Simulation summary

Q: What does PBEsol ΔSCF on HSE06 geometries give for a Si atom (bonded to 3 O at 1.63 to 1.66 Å and 1 Si at 2.42 Å; 1.4 Å from the defect's centre; 2.5 Å into the amorphous SiO2 from the interface) at an O vacancy (charge 0; 3.1 Å into the amorphous SiO2 from the interface) in a stack of SiO$_2$ film on the Si(001) substrate (remark: atoms' shifts narrowly missed their lab check; one small model of the interface; the frozen core made Si's shifts 12% too large in test molecules; includes this model's interface dipole)?
A: The Si 2p binding energy minus its mean over interior atoms of the silicon without the defect is 3.17 eV, the Si 2p initial-state shift with respect to the average binding energy in the interior of the silicon without the defect is 1.55 eV and the Si 2p final-state shift, referenced to the mean peak position in the interior of the pristine Si is 1.62 eV.